Calculated properties

| compound | symmetry | method | Drude plasma energy ħΩ_p [eV] | root-mean-square Fermi velocity [×10⁵ m/s] | resistivity–mean free path product (ρλ) [×10⁻¹⁶ Ω m²] | minimum plasma energy ħω_p [eV] | maximum Drude plasma frequency [eV] | ρλ product along the best axis [×10⁻¹⁶ Ω m²] |
|---|---|---|---|---|---|---|---|---|
| Y4Zn2In5 | P2/m | DFT (r2SCAN) | 3.74 | 4.60 | 17.2 | 2.72 | 4.81 | 10.8 |
| La3Cu9Ga2 | Immm | DFT (r2SCAN) | 3.44 | 3.94 | 18.1 | 3.04 | 3.89 | 14.3 |
| K4Cr3Cl10 | I4/mmm | r2SCAN+U+rVV10 | 1.77 | 4.76 | 83.0 | 0.14 | 2.17 | 55.5 |
| barium iridate (BaIrO3) | P63/mmc | DFT (r2SCAN) | 2.79 | 3.05 | 26.2 | 0.84 | 4.69 | 10.8 |
| Ti2TaIn | P4/mmm | DFT (r2SCAN) | 3.32 | 3.49 | 16.4 | 1.96 | 3.82 | 12.8 |
| EuGa2Al2 | I4/mmm | DFT (r2SCAN) | 3.80 | 6.02 | 22.7 | 3.02 | 4.14 | 20.5 |
| ScFeGa | Amm2 | DFT (r2SCAN) | 2.29 | 2.98 | 30.8 | 1.93 | 2.59 | 25.5 |
| Sr10CuFe4O20 | I4/m | r2SCAN+U | 2.01 | 5.72 | 73.2 | 0.42 | 2.45 | 50.0 |
| Hf3Ge2 | P4/mbm | DFT (r2SCAN) | 3.40 | 3.68 | 16.2 | 3.23 | 3.72 | 13.1 |
| PaCoGeH | P-6m2 | DFT (r2SCAN) | 2.10 | 2.70 | 30.3 | 1.73 | 2.70 | 19.0 |
| Dy7Co4InGe12 | P4/m | DFT (r2SCAN) | 2.39 | 3.09 | 28.3 | 1.56 | 3.49 | 13.9 |
| FeRh5Ir2 | I4/mmm | DFT (r2SCAN) | 4.15 | 3.13 | 9.99 | 3.95 | 4.24 | 9.78 |
| Sc3Pt2CuIn3 | P-62m | DFT (r2SCAN) | 3.85 | 5.26 | 18.9 | 2.53 | 5.64 | 10.0 |
| BaY2Ga6 | P6/mmm | DFT (r2SCAN) | 3.42 | 4.75 | 22.0 | 3.05 | 3.59 | 21.0 |
| Ca3Pa2ZrN6 | C2/m | DFT (r2SCAN) | 2.59 | 2.77 | 22.2 | 2.06 | 3.26 | 15.5 |
| Sr2Au3GaSn4 | P-4m2 | DFT (r2SCAN) | 4.34 | 7.06 | 20.0 | 2.88 | 4.91 | 16.2 |